Computed values

[optB86b-vdW] orthorhombic Cs₂Co₄Se₃S in Amm2 (remark: doubtful: it includes the strain energy of another functional's geometry): ΔH_f = -0.6 eV atom⁻¹